Calculated properties

At the r2SCAN+rVV10 level, perovskite-type CaTiO3 in which lanthanum replaces 1 of the calcium atoms and scandium replaces 1 of the titanium atoms in 8 formula units (P1, one SQS, σij = 0) (remark: not checked against measurements) shows an average Sc bond length of 2.063 angstrom, a shortest Sc bond length of 2.049 angstrom, an effective co-ordination number of scandium of 6, a maximum displacement of scandium atoms from their ideal sites of 0.02 angstrom and a maximum displacement of oxygen atoms from their ideal sites of 0.52 angstrom.